DFT results

formula & symmetry & system & theory & result \\
\hline
NaAg$_{2}$TlCl$_{6}$ & R3 & - & DFT-r2SCAN & enthalpy of formation -1.03 eV/atom \\
ScIn$_{3}$O$_{6}$ & R3 & on the lattice of YIn3O6 & DFT-HSE06 & calculated minimum vertical band gap 3.417 eV \\
CrCu$_{2}$Pd & P4/mmm & - & DFT-r2SCAN & mass density 8.938 g/cm³; mean nearest-neighbor separation 2.656 Å; lattice parameter a 3.760 Å; unit-cell edge length c 3.752 Å; average distance from the Cu site to its 12 nearest neighbors 2.657 Å \\
TaRh & P2$_{1}$/m & - & DFT-r2SCAN & near-Fermi-level density of states (DOS, window half-width ≈ 0.4 eV) 0.666 states/eV per atom \\